Computed values

| Crystal | Symmetry | System | Functional | Remark | Axial hyperfine parameter b of ⁹¹Zr (defined by A∥ = a + 2b) [MHz] |
|---|---|---|---|---|---|
| monoclinic zirconium dioxide | P21/c | point defect V_{O}, charge +1, spin 1/2, on the O site with 3 Zr at a mean 2.09 Å, about C1 symmetry, nucleus: Zr with 6 O at 2.04 to 2.26 Å, 3.47 Å from the atom with the most spin | DD-PBE0 on HSE06 geometries | hardly checked against measurements for such a metal; the orbital term is left out, and may be large; the isotropic part lacks core polarization | -10.4 |
| HfZrO4 | Pc | vacancy of Hf, polar orthorhombic phase, Hf and Zr in alternate (001) planes, charge -3, spin 1/2, about C1 symmetry, nucleus: Zr with 7 O at 2.00 to 2.31 Å, 2.14 Å from the atom with the most spin | HSE06 | this charge is never the stable one; the isotropic part lacks core polarization | -0.93 |